Computed values

compound & space group & case & method & remark & result & measured \\
\hline
MgPdCuGe & F-43m & - & DFT (r2SCAN) & - & density of states within about 0.2 eV of the Fermi level 0.269 states/eV per atom; mean Fermi velocity 9.560 10⁵ m/s & - \\
PtRu & P4/mmm, No. 123 & - & DFT (LDA) & - & density of states within about 0.2 eV of the Fermi level 1.316 states/eV per atom; mean Fermi velocity 5.125 10⁵ m/s & - \\
In$_2$Lu$_2$Se$_5$S & Cm, No. 8 & - & PET-OMAD-S+D3(BJ) (machine-learned potential) & - & volume 25 Å³ per atom & - \\
Sn2Ge3S2Se3 & R3m & at 1 GPa & hybrid DFT (HSE06) & - & theoretical band gap 0.2 eV & - \\
La$_2$Ag$_2$SiSn & P3m1, No. 156 & - & DFT (PBEsol) & - & volume 24 Å³ per atom & - \\
GaAlPN & P-4m2 & - & DFT (LDA) & doubtful: it includes the strain energy of another functional's geometry & formation energy -0.6 eV per atom & - \\
c-boron nitride & - & - & rev-vdW-DF2 & - & theoretical band gap 4.5 eV & band gap = 6.0 eV (cubic) \\
CdTiBr6 & R-3 & - & hybrid DFT (HSE06) & without LO-TO splitting & highest zone-center phonon frequency 232 cm⁻¹ & - \\